With r2SCAN+D4, we obtain for orthorhombic Y3Rh (Pnma) a net transport spin polarization along the majority-spin direction of -2 %, a r.m.s. velocity on the Fermi surface of 2.06 10⁵ m/s, a minimum plasma frequency over all directions of 1.86 eV, a maximum Drude plasma frequency of 2.00 eV, a ρλ product of 30.4 10⁻¹⁶ Ω m² and a best-axis ρλ product of 28.6 10⁻¹⁶ Ω m².

With linear response in PBEsol, we obtain for LiScRuGe (F-43m) a total EPC strength of 0.64.

Calculations on hexagonal ZrH2O (P63/mmc) with vdW-DF3-opt2 yield a magnetic moment per atom of 0.00 μB/atom.

Calculations on Li10Hf2MoN8 (C2/m) with r²SCAN yield a ρ of 5.10 g/cm3, a signed distance to the hull of all other phases (positive above) of 62 meV per atom and a cohesive energy of 4.49 eV per atom.

Calculations on tetragonal GdMo2Al4 (I4/mmm) with r²SCAN yield a ρ of 6.26 g/cm3, a signed distance to the hull of all other phases (positive above) of 27 meV per atom, a cohesive energy of 4.63 eV per atom and a density of states at the Fermi level of 0.49 per eV per atom.

With Boltzmann equation in r2SCAN, we obtain for rhombohedral MgPt(BO3)2 (R-3) (temperature: 300, grain: 20) a Tr(κL)/3 at 300 K from DFT (r2SCAN) and the Boltzmann transport equation of 26.91 W/(m K) and a r2SCAN lattice thermal conductivity at 300 K for a grain size of 20 nm of 6.6 W/(m K).

Calculations on tetragonal ZnC4O4 (I-4) with HSE06, on the structure from r2SCAN yield a high-frequency dielectric constant (HSE06) of 3.12.

With r2SCAN+rVV10, we obtain for ZnIn2Ga2O7 (P63/mmc) a ρ of 6.37 g/cm3, a signed distance to the hull of all other phases (positive above) of 178 meV per atom, a cohesive energy of 4.57 eV per atom and a density of states at the Fermi level of 0.09 per eV per atom.

With r2SCAN with spin-orbit coupling, we obtain for NaSrBi (P63/mmc) a signed inversion gap at the r2SCAN level (positive if normal, negative if inverted) of -0.48 eV.

Calculations on trigonal MgAl2As2S4 (P-3m1) with optB86b-vdW yield a formation energy from the elements of -0.97 eV per atom.

With r2SCAN+rVV10, we obtain for orthorhombic TlBr (remark: without LO-TO splitting) a highest-frequency Γ mode without LO–TO splitting of 83 1/cm.

Calculations on trigonal TaSeS (P3m1) with vdW-DF3-opt2 yield a ρ of 7.97 g/cm3, a signed distance to the hull of all other phases (positive above) of 33 meV per atom and a density of states at the Fermi level of 0.53 per eV per atom.